compound  system  method  remark  result
4H-carborundum  pair made of fluorine replacing carbon and interstitial fluorine, 4H polytype, charge 0, on the C site with 4 Si at 1.89 Å, atom: F with 2 Si at 1.76 to 1.82 Å and 1 F at 2.04 Å, part of the defect  r²SCAN ΔSCF  such values missed their lab check, which had only other elements; less sure, as charge may have moved towards the hole  F 1s core-level shift with respect to F_C in the +1 charge state -1.09 eV; core-hole screening contribution to the F 1s binding-energy shift with respect to substitutional F_C with charge +1 -0.04 eV
α-quartz silicon dioxide  pair made of sulfur replacing oxygen and interstitial fluorine, charge +1, atom: F with 1 S at 1.63 Å, part of the defect  PBEsol ΔSCF on r²SCAN geometries  such values missed their lab check, which had only other elements; less sure, as charge may have moved towards the hole  F 1s core-level shift with respect to F_O in the +1 charge state -2.22 eV
bare Rh(111)  F atom (bonded to N; one of 3 alike) of intact adsorbed NF3, coverage 1.01 per nm²  RPBE ΔSCF on r²SCAN+rVV10 geometries  not checked against measurements; at best metastable, as a reacted form is lower  F 1s CLS vs. N-bonded F in gas-phase NF3 (WF of the adsorbate-free surface added) -4.19 eV
baddeleyite-type hafnium dioxide  pair made of fluorine replacing oxygen and silicon replacing hafnium, charge +1, on the O site with 3 Hf at 2.04 to 2.14 Å, atom: F with 2 Hf at 2.12 to 2.22 Å, 3 O at 2.54 to 2.75 Å and 1 Si at 2.57 Å, part of the defect  PBEsol ΔSCF on r²SCAN geometries  such values missed their lab check, which had only other elements  F 1s core-level shift with respect to F_O in the +1 charge state -1.06 eV